First-principles data

formula  symmetry  method  result
ZnCu2SiTe2S2  Fmm2, no. 42  r2SCAN  rms displacement along one axis at 298 K (Cu) 0.126 Å; rms displacement along one axis at 298 K (Zn) 0.123 Å; rms displacement along one axis at 298 K (Si) 0.091 Å; rms displacement along one axis at 298 K (Te) 0.097 Å; rms displacement along one axis at 298 K (S) 0.097 Å
Cd4HgO5  C2/m, no. 12  r2SCAN  rms displacement along one axis at 298 K (Hg) 0.087 Å; rms displacement along one axis at 298 K (Cd) 0.084 Å; rms displacement along one axis at 298 K (O) 0.102 Å